Computed values

When the gas-phase dissociative ionization e⁻ + WS → W⁺ + S + 2 e⁻ is calculated with r2SCAN-D4//ωB97X-D3(BJ) (remark: not checked against measurements; a ground state's spin is unsure), the thermochemical onset at 0 K is 12.65 eV.

We ran CCSD(T)//ωB97X-D3(BJ) on W(CO)2⁻ formation through loss of neutral NH3 in DEA to gaseous W(CO)2(NH3) (remark: not checked against measurements) and found that its thermochemical onset at 0 K is -0.30 eV.

We ran CCSD(T)//ωB97X-D3(BJ) on the gas-phase ion-pair dissociation e⁻ + CH3Cl → CH2Cl⁺ + H⁻ + e⁻ (remark: not checked against measurements) and found that its thermochemical onset at 0 K is 12.19 eV.

We ran B2GP-PLYP-D3(BJ)//ωB97X-D3(BJ) on the gas-phase dissociative electron attachment e⁻ + ReO2Me → Re(O)Me⁻ + O (remark: not checked against measurements; a ground state's spin is unsure) and found that its thermochemical onset at 0 K is 6.11 eV.

When the gas-phase dissociative ionization e⁻ + AgO → Ag + O⁺ + 2 e⁻ is calculated with B2GP-PLYP-D3(BJ)//ωB97X-D3(BJ) (remark: not checked against measurements), the thermochemical onset at 0 K is 15.49 eV.

When the ionizing electron–Ge(OH) collision yielding OH⁺ + Ge + 2e in the gas phase is calculated with CCSD(T)//ωB97X-D3(BJ) (remark: not checked against measurements; an atom's spin-orbit lowering may be too small), the thermochemical onset at 0 K is 17.13 eV.

We ran B2GP-PLYP-D3(BJ)//ωB97X-D3(BJ) on the gas-phase dissociative ionization e⁻ + Ga(CH2Ph)Cl2 → GaCl2 + CH2Ph⁺ + 2 e⁻ (remark: not checked against measurements) and found that its thermochemical onset at 0 K is 9.84 eV.

We ran B2GP-PLYP-D3(BJ)//ωB97X-D3(BJ) on the gas-phase dissociative ionization e⁻ + SiI(NMe2)3 → SiI(NMe2)2⁺ + NMe2 + 2 e⁻ (remark: not checked against measurements) and found that its thermochemical onset at 0 K is 9.76 eV.

When the gas-phase ion-pair formation e⁻ + ZnHF → ZnF⁺ + H⁻ + e⁻ is calculated with ωB97M-V//ωB97X-D3(BJ) (remark: not checked against measurements), the thermochemical onset at 0 K is 12.11 eV.

When the gas-phase dissociative electron attachment e⁻ + Mo(CO)2(CNMe) → Mo(CO)2 + CNMe⁻ (as loosely held pieces) (CNMe: methyl isocyanide) is calculated with B2GP-PLYP-D3(BJ)//ωB97X-D3(BJ) (remark: not checked against measurements; a ground state's spin is unsure), the thermochemical onset at 0 K is 2.93 eV.

We ran ωB97M-V//ωB97X-D3(BJ) on the gas-phase ion-pair formation e⁻ + MoCl5(NCO) → MoCl4(NCO)⁺ + Cl⁻ + e⁻ (remark: not checked against measurements) and found that its thermochemical onset at 0 K is 6.62 eV.

When the TaH2 + O⁻ channel of DEA to gaseous Ta(O)H2 is calculated with ωB97M-V//ωB97X-D3(BJ) (remark: not checked against measurements; a ground state's spin is unsure), the thermochemical onset at 0 K is 6.93 eV.

We ran PBE0-D3(BJ)//ωB97X-D3(BJ) on the gas-phase dissociative ionization e⁻ + SiBr(NMe2) → Si(NMe2) + Br⁺ + 2 e⁻ (remark: not checked against measurements) and found that its thermochemical onset at 0 K is 15.54 eV.

We ran ωB97M-V//ωB97X-D3(BJ) on the gas-phase ion-pair formation e⁻ + SiMe(OMe)2 → SiMe(OMe)⁺ + OCH3⁻ + e⁻ (remark: not checked against measurements) and found that its thermochemical onset at 0 K is 9.60 eV.

When the gas-phase dissociative electron attachment e⁻ + ZrCpH2 → ZrH2⁻ + Cp is calculated with CCSD(T)//ωB97X-D3(BJ) (remark: not checked against measurements), the thermochemical onset at 0 K is 4.00 eV.

When the gas-phase dissociative ionization e⁻ + EtCHO → CH3CH2CO⁺ + H + 2 e⁻ (parent molecule: propanal) is calculated with B2GP-PLYP-D3(BJ)//ωB97X-D3(BJ) (remark: this method's mean absolute error is over its lab check's limit), the thermochemical onset at 0 K is 10.41 eV.

We ran PBE0-D3(BJ)//ωB97X-D3(BJ) on the gas-phase ion-pair formation e⁻ + IrH(PF3)2 → Ir(PF3)2⁺ + H⁻ + e⁻ (remark: not checked against measurements) and found that its thermochemical onset at 0 K is 10.11 eV.

When the gas-phase dissociative electron attachment e⁻ + BMe2(OtBu) → BMe2⁻ + OtBu is calculated with ωB97M-V//ωB97X-D3(BJ) (remark: not checked against measurements), the thermochemical onset at 0 K is 5.77 eV.

When H⁺ fragment ion production via e⁻ + CuH2 → CuH + H⁺ + 2e⁻ in the gas phase is calculated with ωB97M-V//ωB97X-D3(BJ) (remark: not checked against measurements), the thermochemical onset at 0 K is 14.76 eV.

We ran B2GP-PLYP-D3(BJ)//ωB97X-D3(BJ) on electron-impact cracking of IrO2I2 gas to IrOI2⁺ + O + 2e⁻ (remark: not checked against measurements; spin-contaminated; a ground state's spin is unsure) and found that its thermochemical onset at 0 K is 11.87 eV.

When the gas-phase dissociative ionization e⁻ + MoO(Me-amd)2 → MoO(Me-amd) + Me-amd⁺ (rearranged) + 2 e⁻ (Me-amd: N,N'-dimethylacetamidinato) is calculated with r2SCAN-D4//ωB97X-D3(BJ) (remark: not checked against measurements), the thermochemical onset at 0 K is 12.62 eV.

We ran r2SCAN-D4//ωB97X-D3(BJ) on the gas-phase dissociative ionization e⁻ + AsH(NMe2) → AsH⁺ + NMe2 + 2 e⁻ (remark: not checked against measurements) and found that its thermochemical onset at 0 K is 12.02 eV.

When dissociative electron attachment to gas-phase In(O2CH) giving O2CH⁻ and In is calculated with PBE0-D3(BJ)//ωB97X-D3(BJ) (remark: not checked against measurements), the thermochemical onset at 0 K is 0.96 eV.

We ran ωB97M-V//ωB97X-D3(BJ) on the gas-phase dissociative electron attachment e⁻ + MoMe(CO) → MoMe⁻ + CO (remark: not checked against measurements) and found that its thermochemical onset at 0 K is 0.34 eV.